Within r2SCAN on HSE06 geometries, cobalt incorporated on the silicon sublattice in zinc-blende Si<sub>0.5</sub>Ge<sub>0.5</sub> (F-43m, #216) (an ordered alloy, charge -1, spin 1, about Cs symmetry, nucleus: Si with 4 Ge at 2.39 to 2.41 Å, 3.93 Å from the atom with the most spin, mean of 4 alike) (remark: the isotropic part lacks core polarization) is found to have a ²⁹Si isotropic hyperfine coupling constant of -10.6 MHz and an A<sub>dip</sub>(²⁹Si) (A∥ = A<sub>iso</sub> + 2A_dip) of -1.32 MHz.
The vacancy-nitrogen pair (v<sub>Ga</sub>–N<sub>P</sub>) in zinc-blende GaP (F-43m, #216) (most favourable atomic arrangement for each defect charge) was studied in r²SCAN (remark: not checked against measurements), where its relaxation volume for q = -3, E<sub>F</sub> at the VBM equals -24.7 Å^3, its relaxation volume in charge state -3 with the Fermi level at the conduction band minimum equals -15.5 Å^3, its gradient of formation energy against tensile biaxial strain, (001) plane, charge -3, p-type limit (E<sub>F</sub> at VBM) equals 155 meV/%, its strain derivative of the defect formation energy for uniaxial stress along [110] (tensile strain positive), charge state -3, E<sub>F</sub> at the VBM, minimum over defect orientations equals 53 meV/% and its max ∂E<sub>form</sub>/∂ε for [110] uniaxial stress, tension positive, maximum taken over orientations, charge state q = -3, ε<sub>F</sub> = VBM equals 99 meV/%.
Within r2SCAN + harmonic transition-state theory, a Ge dangling bond with three Ge back-bonds in the near-interface region of Ge(001) covered by GeO<sub>2</sub> (0.9 Å into the Ge from interface 1, total charge 0, reaction: Ge-H → bare Ge + H in a nearby bond) (remark: one path at one site in one model; only H's modes are counted; no tunnelling; not checked against measurements) is found to have a KIE (k<sub>H</sub>/k<sub>D</sub>) of the forward reaction at 125 °C of 1.8, a KIE (k<sub>H</sub>/k<sub>D</sub>) of the forward reaction at 400 °C of 1.6, a hydrogen-to-deuterium isotope effect on the backward reaction rate at 125 °C of 1.5 and a hydrogen-to-deuterium isotope effect on the backward reaction rate at 400 °C of 1.4.
Within r²SCAN, an O atom (bonded to 2 In and 1 Zn; 2.99 Å from the defect) at an O vacancy with one H 4.0 Å away (charge -1; as H on metal; the missing O was bonded to 2 In and 2 Zn; the metals nearest to the vacant site are Ga at 1.6 Å, In at 1.6 Å, Zn at 2.1 Å, Ga at 3.2 Å and Zn at 3.4 Å) in amorphous In-Ga-Zn-O (In:Ga:Zn = 3:1:1) (remark: such values missed their lab check; a learned potential made the glass; it may ionize in a larger cell; metals trap two of the electrons, and in HSE06 such forms are almost never as stable as charge +1; the sign means little, as η is near 1) is found to have a ¹⁷O quadrupole coupling constant (C_Q) of -3.23 MHz and an EFG asymmetry parameter η of 0.97.